| Compound | Space group | Case | Method | Computed band gap E_g [eV] | experiment |
|---|---|---|---|---|---|
| NbRh3Ti2 | P4/mmm, #123 | - | optB88-vdW | 0.00 | - |
| (010)-oriented GaIn2N4Sc surface | C2/m, #12 | 4.8 Å thick film | hybrid DFT (HSE06) | 0.00 | - |
| Pt4Au | I4/m | (101) surface, 10.0 Å film | hybrid DFT (HSE06) | 0.00 | - |
| (101)-oriented BaPRu surface | P4/nmm, #129 | 14.9 Å thick film | hybrid DFT (HSE06) | 0.00 | - |
| Bi2HfMgPt2 | I-42d, #122 | - | DFT-PBEsol | 0.00 | - |
| As2Co3PSc6 | C2, #5 | - | PBEsol+DMFT | 0.00 | - |
| BaTiO3 (BTO) | C2/c, #15 | (110) surface, 15.1 Å thick film | DFT-PBEsol | 3.48 | BaTiO3 (P4mm): band gap 3.3 eV (n-type) |
| (001)-oriented AsGaNa surface | C2/m, #12 | 14.2 Å thick film | vdW-DF-C09 | 0.43 | - |
| UO2Br | - | sheet | DFT (r2SCAN) | 0.35 | - |
| Ca2Au10AlGa | P-4m2 | - | DFT-PBEsol | 0.00 | - |
| (100)-oriented Cr4Ru surface | I4/m, #87 | 12.8 Å thick film | DFT-PBEsol | 0.00 | - |
| (110)-oriented Ba2CaO6Se surface | Fm-3m, #225 | 8.7 Å thick film | HISS+SOC | 3.94 | - |
| (100)-oriented MgNiSn2 surface | Cmmm, #65 | 9.2 Å thick film | hybrid DFT (HSE06) | 0.00 | - |
| GeO4Ti | Cmmm, #65 | - | hybrid DFT (HSE06) | 2.95 | - |
| (110)-oriented MoV3 surface | Cmcm, #63 | 14.6 Å thick film | hybrid DFT (HSE06) | 0.00 | - |
| (001)-oriented AuGa5Ti6 surface | Immm, #71 | 17.7 Å thick film | hybrid DFT (HSE06) | 0.00 | - |